Calculated properties

ωB97M-V//r2SCAN+rVV10 gives atomic H adsorbed on Si(110), with one H on each top Si atom (adsorbate loading of 0.80 per nm²) (remark: not checked against measurements; at best metastable, as a reacted form is lower in r2SCAN+rVV10; a bond of the surface opens) an energy of adsorption, negative when adsorption is favorable of -0.88 eV and an adsorption energy referenced to half a gas-phase H<sub>2</sub> molecule of 1.48 eV.
rev-vdW-DF2//r2SCAN+rVV10 predicts that the ZrCl<sub>4</sub>/Cu<sub>2</sub>O(111) adsorption system with a bare substrate (non-dissociative adsorption, θ = 0.81 nm⁻²) (remark: not checked against measurements; partly dissociated, with a bond stretched by over 18%; the gap nearly closes, so it's sensitive to the cell and method; a bond of the surface opens) has an energy of adsorption, negative when adsorption is favorable of -3.35 eV.
ωB97M-V//r2SCAN+rVV10 gives benzaldehyde adsorbed on hydroxylated anatase TiO2(001), with 4.7 terminal OH per nm² (non-dissociative adsorption, θ = 0.78 nm⁻²) (remark: not checked against measurements; the real surface's reconstruction is left out) an energy of adsorption, negative when adsorption is favorable of -0.94 eV.
HSE06-D3//r2SCAN+rVV10 predicts that HfCl<sub>4</sub> on a fluorinated rutile GeO<sub>2</sub>(110) slab with 5.6 terminal and 5.6 bridging F per square nanometre (non-dissociative adsorption, θ = 0.93 nm⁻²) (remark: not checked against measurements; depends on the slab's thickness) has an energy of adsorption, negative when adsorption is favorable of -0.63 eV.
optB88-vdW//rev-vdW-DF2 gives Al(C<sub>2</sub>H<sub>5</sub>)<sub>2</sub>Cl on Al-terminated θ-CuAl<sub>2</sub>(001) (remark: the same calculation in rev-vdW-DF2 missed its lab check) an E<sub>ad</sub> (negative = bound) of -1.58 eV and an E<sub>f</sub> (vs. Al(s), CH<sub>4</sub>(g), HCl(g), H<sub>2</sub>(g)) of -0.08 eV.
r2SCAN+rVV10 predicts that HNMe2 adsorbed on bare TiN(100) (coverage 0.86 per nm², intact) (remark: this method missed its lab check) has an energy of adsorption, negative when adsorption is favorable of -1.15 eV.
ωB97M-V//r2SCAN+rVV10 gives NH<sub>2</sub> adsorbed on α-cristobalite SiO<sub>2</sub>(101) with 4.9 Si-CH<sub>3</sub> per nm² (non-dissociative adsorption, θ = 0.61 nm⁻²) (remark: not checked against measurements) an energy of adsorption, negative when adsorption is favorable of -0.28 eV.
ωB97M-V//r2SCAN+rVV10 predicts that adsorption of Pd(acac)2 on hydroxylated α-Al<sub>2</sub>O<sub>3</sub>(0001) carrying 15.3 bridging OH per nm² (non-dissociative adsorption, θ = 0.73 nm⁻²) (remark: not checked against measurements) has an energy of adsorption, negative when adsorption is favorable of -1.75 eV.